DFT results

Crystal & Symmetry & Theory & ε$_2$^inter(0.5 eV) & ε$_2$^inter(0.75 eV) & ε$_2$^inter(1 eV) & ε$_2$^inter(1.25 eV) & ε$_2$^inter(1.5 eV) & ε$_2$^inter(2 eV) \\
\hline
tetragonal Sn$_3$Ga$_4$AgBa$_2$ & P$\bar{4}$m2 & r²SCAN & 72 & 38 & 27 & 30 & 32 & 20 \\